Computed values

With harmonic transition-state theory on RPBE//rev-vdW-DF2, we obtain for the dissociation of adsorbed BHCl₂ into adsorbed BHCl and Cl on Rh(100) (remark: further bonds break past the saddle) a log10 of the forward rate constant in s⁻¹ at 200 °C of 12.7, a log10 of the forward rate constant in s⁻¹ at 300 °C of 12.7, a log10 of the forward rate constant in s⁻¹ at 400 °C of 12.7, a lg(k_rev/s⁻¹) at 300 °C, site-normalised, unit coverages of 10.3 and a log₁₀ of the surface reaction probability per collision from the gas phase at 300 °C of 0.0.
Calculations on the reaction Ru(CH2CHCH2)2(cod)* + H* → Ru(CH2CHCH2)(cod)* + CH3CHCH2* on Ru(0001) precovered with 10.1 H per nm² (1.59 nm² cell, cod: 1,5-cyclooctadiene) with harmonic transition-state theory on rev-vdW-DF2 (remark: this method missed its lab check on clean surfaces' barriers; the search may have missed a lower arrangement of the layer; only an estimate, as no saddle converged; may be too fast, as any rise to the separated fragments isn't counted) yield a log10(k_f/s⁻¹) at 200 °C, per site at unit coverages of 1.4, a log10(k_f/s⁻¹) at 300 °C, per site at unit coverages of 3.6 and a log10(k_f/s⁻¹) at 400 °C, per site at unit coverages of 5.1.
Calculations on the reaction MoBr4* + SiI3* → MoBr3* + SiBrI3* on Mo/Si-terminated tetragonal MoSi2(110) with harmonic transition-state theory on RPBE//rev-vdW-DF2 yield a log10(k_f/s⁻¹) at 200 °C, per site at unit coverages of -0.5, a log10(k_f/s⁻¹) at 300 °C, per site at unit coverages of 1.8, a log10(k_f/s⁻¹) at 400 °C, per site at unit coverages of 3.5 and a lg(k_rev/s⁻¹) at 300 °C, site-normalised, unit coverages of 9.4.
With harmonic transition-state theory on rev-vdW-DF2, we obtain for CH₃ loss from Al(acac)(CH₃)₂* giving Al(acac)(CH₃)* + CH₃* on Cu(111) (acac: acetylacetonate) (remark: this method missed its lab check on barriers) a log10 of the forward rate constant in s⁻¹ at 200 °C of 4.7, a log10 of the forward rate constant in s⁻¹ at 300 °C of 5.9, a log10 of the forward rate constant in s⁻¹ at 400 °C of 6.7, a lg(k_rev/s⁻¹) at 300 °C, site-normalised, unit coverages of 5.0 and a log₁₀ of the surface reaction probability per collision from the gas phase at 300 °C of -5.2.
Calculations on *HCHO → *HCO + *H on CH₂CHCH₂*-precovered Ir(111), 2.9 CH₂CHCH₂* nm⁻² (supercell area of 1.03 nm²) with harmonic transition-state theory on optB88-vdW//rev-vdW-DF2 (remark: the same calculation in rev-vdW-DF2 missed its lab check on clean surfaces' barriers; the saddle is mainly another motion than the bond's breaking) yield a log10 of the forward rate constant in s⁻¹ at 200 °C of 11.4, a log10 of the forward rate constant in s⁻¹ at 300 °C of 11.6, a log10 of the forward rate constant in s⁻¹ at 400 °C of 11.7 and a lg(k_rev/s⁻¹) at 300 °C, site-normalised, unit coverages of 5.6.
Calculations on the reaction Zn(C2H5)2* → Zn(C2H5)* + C2H5* on Mo(110) precovered with 5.3 Br per nm² (1.12 nm² cell) with harmonic transition-state theory on r2SCAN+rVV10//rev-vdW-DF2 (remark: the same calculation in rev-vdW-DF2 missed its lab check on clean surfaces' barriers; the layer rearranges into a higher form than its reference, and a lower one may exist; may be too fast, as any rise to the separated fragments isn't counted) yield a log10 of the forward rate constant in s⁻¹ at 200 °C of 11.3, a log10 of the forward rate constant in s⁻¹ at 300 °C of 11.6, a log10 of the forward rate constant in s⁻¹ at 400 °C of 11.8 and a log10 of the reactive sticking coefficient at 300 °C, neglecting site blocking by the layer of 0.0.
Calculations on the surface step WBr₅* + B* → WBr₄* + BBr* on the (110) face of tungsten with harmonic transition-state theory on optB88-vdW//rev-vdW-DF2 (remark: the same calculation in rev-vdW-DF2 missed its lab check on barriers; close to its periodic image, so may depend on the cell's size; the path's real top is probably higher; only an estimate, as no saddle converged; further bonds break past the saddle) yield a log10(k_f/s⁻¹) at 200 °C, per site at unit coverages of 8.5, a log10(k_f/s⁻¹) at 300 °C, per site at unit coverages of 9.3, a log10(k_f/s⁻¹) at 400 °C, per site at unit coverages of 9.8 and a lg(k_rev/s⁻¹) at 300 °C, site-normalised, unit coverages of 5.1.
With harmonic transition-state theory on optB88-vdW//rev-vdW-DF2, we obtain for cleavage of hydrogen from surface-bound CH₃CH(CH₂)NCHCHNCH(CH₃)CH₃, with CH₃CH(CH₃)NCHCHNC(CH₂)CH₃ and H both staying adsorbed, on NiAl(100) terminated by aluminum (remark: the same calculation in rev-vdW-DF2 missed its lab check on barriers) a log10 of the forward rate constant in s⁻¹ at 200 °C of 6.5, a log10 of the forward rate constant in s⁻¹ at 300 °C of 7.6, a log10 of the forward rate constant in s⁻¹ at 400 °C of 8.4 and a lg(k_rev/s⁻¹) at 300 °C, site-normalised, unit coverages of 5.8.
With harmonic transition-state theory on RPBE//rev-vdW-DF2, we obtain for the reaction HfCp(NH)Cl3* → Hf(HCl)CpNCl2* on Hf/N-terminated HfN(100) (remark: probably too high; no saddle, and the path may rise further) a log10 of the forward rate constant in s⁻¹ at 200 °C of -17.8, a log10 of the forward rate constant in s⁻¹ at 300 °C of -12.2 and a log10 of the forward rate constant in s⁻¹ at 400 °C of -8.3.
Calculations on the reaction Si2H6* → 2 SiH3* on Co/Si-terminated CoSi(100) precovered with 3.2 Me-amd per nm² (1.56 nm² cell, Me-amd: N,N'-dimethylacetamidinate) with harmonic transition-state theory on r2SCAN+rVV10//rev-vdW-DF2 (remark: the same calculation in rev-vdW-DF2 missed its lab check on clean surfaces' barriers; it may split as it lands; the layer has a lower arrangement that the search missed; the saddle has no imaginary mode on a rigid slab; the slab's lower magnetic state isn't used) yield a log10 of the forward rate constant in s⁻¹ at 200 °C of 8.5, a log10 of the forward rate constant in s⁻¹ at 300 °C of 9.3 and a log10 of the forward rate constant in s⁻¹ at 400 °C of 9.8.
With harmonic transition-state theory on RPBE//rev-vdW-DF2, we obtain for the reaction Al(MeCp)Cl2* → Al(MeCp)Cl* + Cl* on Al-terminated D023-ZrAl3(110) a log10 of the forward rate constant in s⁻¹ at 200 °C of 12.3, a log10 of the forward rate constant in s⁻¹ at 300 °C of 12.4, a log10 of the forward rate constant in s⁻¹ at 400 °C of 12.4, a lg(k_rev/s⁻¹) at 300 °C, site-normalised, unit coverages of 10.7 and a log₁₀ of the surface reaction probability per collision from the gas phase at 300 °C of 0.0.
Calculations on the reaction Al(C2H5)2* → Al(C2H5)* + C2H5* on Al/Cu-terminated η2-CuAl(001) (axes b < c < a) with harmonic transition-state theory on r2SCAN+rVV10//rev-vdW-DF2 (remark: the same calculation in rev-vdW-DF2 missed its lab check on barriers) yield a log10 of the forward rate constant in s⁻¹ at 200 °C of 8.3, a log10 of the forward rate constant in s⁻¹ at 300 °C of 9.1, a log10 of the forward rate constant in s⁻¹ at 400 °C of 9.6 and a lg(k_rev/s⁻¹) at 300 °C, site-normalised, unit coverages of 8.2.
Calculations on cleavage of bromine from surface-bound CH₃Br, with CH₃ and Br both staying adsorbed, on Mo₅Si₃(110) terminated by silicon with harmonic transition-state theory on RPBE//rev-vdW-DF2 (remark: the reactant is unbound in this method, so this means little) yield a log10 of the forward rate constant in s⁻¹ at 200 °C of 11.5, a log10 of the forward rate constant in s⁻¹ at 300 °C of 12.0 and a log10 of the forward rate constant in s⁻¹ at 400 °C of 12.3.
Calculations on the reaction Pt(Cp)* → Pt(cyclo[CCHCHCHCH])* + H* on Pt(111) with harmonic transition-state theory on r2SCAN+rVV10//rev-vdW-DF2 (remark: the same calculation in rev-vdW-DF2 missed its lab check on barriers; the barrier may be too low, as DFT didn't follow the whole path) yield a log10 of the forward rate constant in s⁻¹ at 200 °C of 8.3, a log10 of the forward rate constant in s⁻¹ at 300 °C of 8.9 and a log10 of the forward rate constant in s⁻¹ at 400 °C of 9.3.
With harmonic transition-state theory on RPBE//rev-vdW-DF2, we obtain for Si transfer from adsorbed SiCH₃ to the Co/Si-terminated CoSi₂(110) surface to give CH₃* and Si* a log10 of the forward rate constant in s⁻¹ at 200 °C of -5.2, a log10 of the forward rate constant in s⁻¹ at 300 °C of -2.1, a log10 of the forward rate constant in s⁻¹ at 400 °C of 0.1 and a lg(k_rev/s⁻¹) at 300 °C, site-normalised, unit coverages of 5.4.
Calculations on the reaction Al(CH3)(Cp)* → Al(CH3)* + (Cp)* on Al/Ru-terminated RuAl(110) with harmonic transition-state theory on r2SCAN+rVV10//rev-vdW-DF2 (remark: the same calculation in rev-vdW-DF2 missed its lab check on barriers; an adsorbate's ring lies on the surface, and has nearly left its metal; the slab's lower magnetic state isn't used) yield a log10 of the forward rate constant in s⁻¹ at 200 °C of 11.8, a log10 of the forward rate constant in s⁻¹ at 300 °C of 12.0 and a log10 of the forward rate constant in s⁻¹ at 400 °C of 12.2.